DFT results

A neutral missing silicon atom (site 2 of 3) in tetragonal Ag1 Au3 La2 Si4 (P-4m2, No. 115) (30-atom supercell) was studied in GGA-PBEsol, where its D(E) averaged from about 0.4 eV below to about 0.4 eV above EF equals 0.363 states/eV per atom.
Within MACE-MPA-0 (machine-learned potential), substitutional mercury on the silver site in monoclinic Ag1 S2 Y1 (P2/m, No. 10) (1 of 8 replaced) is found to have an energy of substitution of 0.6 eV.
Within r²SCAN, substitutional tin on the antimony site (4-fold site) in tetragonal ordered SrPd2P0.5Sb1.5 (P-4m2, No. 115) (1 of 12 replaced) is found to have a unit-cell edge length a of 4.596 Å, a unit-cell parameter c of 10.53 Å, a ⟨d⟩ from the doped site to its 4 NNs of 2.598 Å and a volumetric strain based on volume per atom of -0.078 %.
Within LDA, Al substituting for Zn in BaMgZn2Ga2 (P-3m1) (1 in 18) (remark: doubtful: it includes the strain energy of another functional's geometry) is found to have an energy of substitution of 0.1 eV.
the gadolinium aluminate perovskite(100) surface (slab thickness = 8.0 Å) was studied in EV93, where its net spin moment equals 1.4 μB/atom.
Within r²SCAN, a neutral Si interstitial in Zr2PdSi2 (P4/mbm) (40-atom cell, from the pure elements) is found to have an energy of formation of 1.3 eV.
Within r²SCAN, the (11-20) surface of Co6PdNi (P3m1) (5.0 Å film) is found to have a mean nearest-neighbour distance of 2.403 Å, a separation of the film's two opposite outermost atomic planes of 4.336 Å and a closest atom–atom distance of 2.365 Å.
Within r²SCAN, a neutral missing aluminum atom (site 4 of 4) in trigonal Al4 In2 P5 Sb1 (P3m1, No. 156) (36-atom supercell) (remark: doubtful: the moment doesn't fit the electron count, so bands are partly filled on this k-mesh) is found to have a net spin magnetic moment per cell of 2.111 μ_B and a maximum local spin moment of 0.418 μ_B.